When thermal ALD of NiSi on Ni/Si-terminated NiSi(111) from Ni(dmap)2, then SiH2I2 (doses: 10 Pa for 2 s then 100 Pa for 10 s, with 5 s purges, dmap: 1-dimethylamino-2-propoxide) is calculated with a mean-field microkinetic model on optB88-vdW//rev-vdW-DF2 (worse than guessing on published processes) (remark: this model missed its lab check; the precursor already loosens a ligand as it lands; the model has no sink for the precursor's carbon, so any that stays limits growth; some by-products' volatility is assumed; saturation is unsure, as dense layers rebuild the surface; no growth of NiSi, with solid SiO2 favoured; that may be false, as this functional puts deposition too far uphill), the net Ni growth per cycle (400 °C) is 0.033 atoms/nm² and the net Si growth per cycle (400 °C) is 0.066 atoms/nm².

When the etch reaction 1/2 Cu2O(s) + Hacnac(g) → Cu(acnac)(g) + 0.5 H2O(g) (acnac = 4-iminopent-2-en-2-olate) of bulk Cu2O [Pn-3m] is calculated with RPBE//r2SCAN+rVV10 (remark: only r2SCAN+rVV10 has a lab check's verdict), the overall reaction energy per atom removed is 1.14 eV.

When an N atom (bonded to 2 C and Si) of intact adsorbed SiMe2(NMe2)2 on bare, unpassivated (001) surface of the C54 polymorph of TiSi2 (coverage 0.64 per nm²) is calculated with PBEsol ΔSCF on r2SCAN+rVV10 geometries (remark: its lab check passed, but had no case like this; the thin slab distorts; the surface is metastable, as it has a lower form; the hole is probably overscreened in this small cell), the core-level N 1s binding energy (from the Fermi level, calibrated to one measured line) is 399.60 eV.

We ran ωB97X-D3(BJ) on gaseous Hf(CH2tBu)Cl3⁺ (doublet, rearranged, cation of: trichloro(neopentyl)hafnium) and found that its Hirshfeld charge on the Hf atom is 0.66 e, its Hirshfeld charge on each Cl atom is -0.10 e, its Hirshfeld spin population on the Hf atom is 0.14, its lowest Hirshfeld spin population on one Cl atom is 0.01 and its highest Hirshfeld spin population on one Cl atom is 0.03.

We ran r2SCAN+rVV10 on rock salt Al0.83Sc0.17N with Lu on 16.7% of the cation sites (stress-free, one quasi-random Al32Sc8Lu8N48 cell) and found that its effective coordination number of Al is 5.7, its mean bond length of Al is 2.071 Å, its effective coordination number of Sc is 5.9, its mean bond length of Sc is 2.182 Å, its effective coordination number of Lu is 5.9 and its mean bond length of Lu is 2.237 Å.

We ran r²SCAN on a H interstitial defect (H_i) in W2C [P-31m, trigonal] (under 1 bar of H2, if no compound forms) (remark: not checked against measurements) and found that its log10 of the solubility in H atoms per host atom (100 °C) is -11.2, its log10 of the solubility in H atoms per host atom (400 °C) is -7.6 and its log10 of the solubility in H atoms per host atom (800 °C) is -5.9.

When a wurtzite Al0.67Sc0.33N(0001) capacitor with short-circuited Pt(111) electrodes (8 cation planes thick, ordered alloy with zigzag chains of the rarer cation, fcc Pt strained to fit the film, abrupt single-domain model, with 1/3 N removed for each outermost cation at its top interface, polarized toward the top interface, at the interface that the polarization points away from) is calculated with r2SCAN+rVV10 (remark: not checked against measurements), the areal density of contacts from the film's N to the electrode's Pt is 10.9 per nm², the shortest length of contacts from the film's N to the electrode's Pt is 2.10 Å, the mean length of contacts from the film's N to the electrode's Pt is 2.14 Å, the areal density of contacts from the film's Sc to the electrode's Pt is 14.5 per nm², the shortest length of contacts from the film's Sc to the electrode's Pt is 2.64 Å and the mean length of contacts from the film's Sc to the electrode's Pt is 3.29 Å.

We ran HSE06 ΔSCF on r2SCAN+rVV10 geometries on a C atom (bonded to H and 2 C; C-C 1.35 to 1.46 Å; one of 2 alike) of gaseous cyclopentadiene (CpH) (isolated molecule) and found that its core-level C 1s binding energy (from the vacuum level, calibrated to one measured line) is 290.38 eV and its core-level C 1s binding-energy shift (relative to C bonded to 4 H in gaseous CH4) is -0.46 eV.

We ran RPBE on W at the coincidence interface of Ru(0001) with Al-terminated α-Al2O3(0001) (one solute atom per 0.76 nm², matched at 3:1 surface cells, rotated by 30°, Al2O3 strained by -1.6% and -1.6%) (remark: the same calculation in r2SCAN missed its lab check; an idealized interface, with no sites tried inside the Al2O3; the cell's two interfaces act on each other across the thin layer) and found that its Rice-Wang change in the work of separation per solute atom (negative if embrittling) (solute on the Ru fracture surface) is 0.03 eV.

We ran RPBE on rescaled r2SCAN geometries on a self-supporting film (orientation (110), thickness 0.57 nm) of Al2Cu [I4/mcm, tetragonal] (5 atomic layers, both faces Al-terminated and cut 1.35 Å above the next Al layer, with 4.9 N atoms/nm² adsorbed in an ordered layer on the top face) (remark: not checked against measurements) and found that its adsorption energy per N atom (against ½ N2, negative if bound, without zero-point energy) is -0.53 eV.

When hydroxylated monoclinic HfO2(-111), with 2.3 terminal OH and 2.3 bridging OH per nm², after replacing 4.6 OH per nm² by F (1.31 nm² cell) is calculated with r2SCAN+rVV10, the highest occupied level of the slab (relative to vacuum) is -7.36 eV and the lowest unoccupied level of the slab (relative to vacuum) is -2.48 eV.

When Mn on Ga's site in β-Ga2O3 [C2/m] (charge 0, spin 2, on the Ga site with 6 O at a mean 2.00 Å, about C1 symmetry, nucleus: O with 3 Ga at 1.84 to 2.03 Å and 1 Mn at 2.21 Å, 2.21 Å from the atom with the most spin) is calculated with PBEsol on HSE06 geometries, the isotropic ¹⁷O hyperfine coupling a is -13.8 MHz, the axial ¹⁷O hyperfine coupling b (A∥ = a + 2b) is -2.47 MHz and the net spin on the atom (in its Voronoi cell) is 0.068 electrons.

We ran scalar-relativistic MP2 on an isolated He⁰–Sc⁰ atom pair (lowest electronic state found, spin-unrestricted) (remark: unlike r2SCAN's) and found that its net number of unpaired spins (0.7 Å apart) is 1.

We ran rev-vdW-DF2 on Ir(CH2CHCH2)2(ads) → Ir(CH2CHCH2)(ads) + CH2CHCH2(ads) on Ir(211) (remark: this method puts whole depositions too far uphill) and found that its reaction energy (each species adsorbed separately) is -0.70 eV.

When the [010]-oriented step edge on the aluminum-terminated (100) face of AlRu [Pm-3m, cubic] (unreconstructed, one layer high, from the vicinal (301) surface with terraces 8.9 Å wide, lowest-energy edge termination in PBEsol at midway chemical potentials, whose least coordinated atom is Al with 6 neighbours, with 0.5 more Al atoms per period than the crystal and its terraces would have) is calculated with RPBE on rescaled PBEsol geometries (remark: such dipoles came out smaller than the few measured ones), the step dipole moment per period (positive if it lowers the work function) is -0.454 D.

We ran PBE0-D3(BJ)//ωB97X-D3(BJ) on P(CF3)2⁻ formation from gaseous P(CF3)3 by electron-induced dipolar dissociation with loss of CF3⁺ (remark: not checked against measurements) and found that its thermochemical threshold energy at 0 K is 9.19 eV.

When the reaction In(CH3)2* → InCH3* + CH3* (decomposition of an adsorbed fragment; the group's CH3 moves to a surface Ge atom that is bonded to its site, and its In atom bonds to a surface Ge atom that is two bonds from its site) at neighbouring atoms of two dimers in one row (Ge-In(CH3)2 and Ge-CH3) on otherwise clean Ge(001)-(2×1) surface (2.56 nm² cell) is calculated with transition-state theory on rev-vdW-DF2//r2SCAN+rVV10 (remark: r2SCAN+rVV10 missed its lab check on barriers; a lower path may exist; the surface rearranged as it relaxed), the log10 of the rate constant of crossing the barrier in s⁻¹ (300 °C) is 6.2, the log10 of the rate constant of crossing the barrier in s⁻¹ (400 °C) is 7.1 and the log10 of the rate constant of crossing the barrier in s⁻¹ (500 °C) is 7.7.

When a free-standing (011) film of 12 cation layers cut from polar orthorhombic (Pca21) Hf0.5Zr0.5O2 (polar axis c, Hf and Zr in alternate planes, with 3 H2O taken up on each face and 1 × (H⁺ taken off on the positive face and H⁺ added on the negative face) per 37 Å² cell) is calculated with r2SCAN+rVV10 (remark: not checked against measurements), the mean bond length in cation layer 1 (counted from the polarization's positive face) is 2.113 Å, the mean bond length in cation layer 2 (counted from the polarization's positive face) is 2.151 Å, the mean bond length in cation layer 3 (counted from the polarization's positive face) is 2.139 Å, the mean bond length in cation layer 4 (counted from the polarization's positive face) is 2.140 Å, the mean bond length in cation layer 5 (counted from the polarization's positive face) is 2.140 Å and the mean bond length in cation layer 6 (counted from the polarization's positive face) is 2.139 Å.

We ran r2SCAN-D4/SMD//B3LYP-D4 on the aqueous cleavage of the Si-Si bond of SiH3-SiH3 (a cluster model of silicon) by HF with H3O⁺ (3 further explicit waters, etchant at 1 mol/L, its parts already together, direct path with no adduct) (remark: this method missed its lab check; the change with temperature is unreliable) and found that its log10 of the Eyring rate per bond in s⁻¹ (80 °C, 1 mol/L of preassociated etchant) is -8.2.

When P21/c monoclinic HfO2 with 12.5% Gd and 6.25% Si cation-site substitution and 3.12% compensating O-site vacancies (stress-free, one quasi-random Hf26Gd4Si2O62 cell) is calculated with r2SCAN+rVV10, the density is 9.275 g/cm³ and the effective polar phonon frequency is 338 cm-1.

When adsorbed CH2CCCHCHCH on Rh(211) is calculated with rev-vdW-DF2, the shortest bond from adsorbate C to surface Rh is 2.00 Å and the longest C-C bond length within the adsorbate is 1.47 Å.

We ran transition-state theory on RPBE//r2SCAN+rVV10 on the reaction H* + H* → H2(g) (recombinative desorption) at the two atoms of the upper terrace's last dimer (Si-H and Ge-H) on otherwise clean silicon (001) surface with (2×1) terraces separated by rebonded SB steps (4.73 nm² cell) (remark: r2SCAN+rVV10 missed its lab check on barriers; the steps were kept buckled, though a level form with spins is lower in some methods) and found that its log10 of the rate constant of crossing the barrier in s⁻¹ (400 °C) is -0.6, its log10 of the rate constant of crossing the barrier in s⁻¹ (600 °C) is 2.6, its log10 of the rate constant of crossing the barrier in s⁻¹ (800 °C) is 4.7 and its log10 of the rate constant of crossing the barrier in s⁻¹ (1000 °C) is 6.1.

We ran BEEF-vdW on rescaled rev-vdW-DF2 geometries on Hf in place of one Pd atom 2.3 Å below the Pd(111) surface (remark: the same calculation in rev-vdW-DF2 missed its lab check on pure metals) and found that its substitution energy (Hf taken from solid Hf, Pd returned to solid Pd) is -4.37 eV and its segregation energy (from the like site 4.5 Å deep, negative if this site is favored) is -0.29 eV.

We ran HSE on a Ti interstitial defect (Ti_i) in wurtzite GaN [P6_3mc, hexagonal] (charge +3, spin 1/2, about Cs symmetry) and found that its net spin on all the Ga atoms is 0.07 electrons, its net spin on all the N atoms is 0.09 electrons and its net spin on all the Ti atoms is 0.84 electrons.

When one layer of pseudomorphic Ir on Cu(111) is calculated with r2SCAN+rVV10 (remark: the added element's arrangement is assumed), the work function is 5.76 eV.

When the reaction Si-O + H2 → Si-H + H-O of one molecule with one Si-O bond in amorphous-phase SiO2 (at one 1.63 Å bond picked as typical, with the attacked Si bonded to 4 O, and the leaving O to 2 Si at an angle of 128° to the bond) is calculated with r2SCAN+rVV10 (remark: not checked against measurements; a learned potential made the glass), the energy of the molecule beside the bond before it reacts (relative to the free gas and the empty glass) is -0.13 eV.

We ran transition-state theory on ωB97M-V//r2SCAN+rVV10 on H2O adsorbed on a full inhibitor layer of butanethiol (bound by BuSH + OH* → C4H9S* + H2O; 3.0 per nm²) on hydroxylated m-ZrO2(-111) slab carrying 4.5 bridging OH per nm² (1.33 nm² cell) (remark: r2SCAN+rVV10 missed its lab check on layers' densities and losses) and found that its Arrhenius activation energy of molecular desorption (250 °C) is 0.82 eV, its log10 of the rate constant of molecular desorption in s⁻¹ (150 °C) is 6.5, its log10 of the rate constant of molecular desorption in s⁻¹ (250 °C) is 8.4, its log10 of the rate constant of molecular desorption in s⁻¹ (350 °C) is 9.6 and its log10 of the rate constant of molecular desorption in s⁻¹ (450 °C) is 10.5.

When gaseous SiHFBrI (name: bromofluoroiodosilane) is calculated with ωB97M-V//ωB97X-D3(BJ), the change in the cation's energy on relaxing from the neutral's geometry is -0.38 eV.

We ran LAK on r2SCAN geometries on a Zn atom (bonded to 4 O at 1.88 to 2.08 Å) (the 2nd highest in coupling of 3 such) in amorphous multicomponent oxide with In, Ga and Zn cations in a mole ratio of 1:1:4 (defect-free, quenched sample 2) (remark: such values missed their lab check; a learned potential made the glass) and found that its quadrupole coupling C_Q of ⁶⁷Zn is -20.9 MHz.

When gaseous BMe3(OH2) (name: aquatrimethylboron) is calculated with ωB97M-V//ωB97X-D3(BJ) (remark: the ion is at best metastable), the O 2p share of the extra electron's orbital in the fragmented anion is 40 %, the C 2p share of the extra electron's orbital in the fragmented anion is 24 %, the H 1s share of the extra electron's orbital in the fragmented anion is 23 %, the B 2p share of the extra electron's orbital in the fragmented anion is 5 % and the root-mean-square radius of the extra electron's orbital in the fragmented anion is 2.0 Å.

We ran DD-r2SCAN on Sb on N's site in β-Si3N4 [P63/m] (on the N site with 3 Si neighbours at a mean 1.74 Å, net spin 0 μB at charge +4 and 1 μB at charge +3) (remark: it has rearranged away from the named sites; an unsure charge correction) and found that its mass-weighted displacement ΔQ between the charge states (+4/+3) is 2.48 amu^½ Å and its largest displacement of an atom between the charge states (+4/+3) is 0.19 Å.

We ran ωB97M-V//ωB97X-D3(BJ) on the gas-phase dissociation Zr(NCO)(OMe)3⁺ → Zr(NCO)(OMe)2⁺ + OCH3 (remark: not checked against measurements) and found that its dissociation energy at 0 K is 1.81 eV.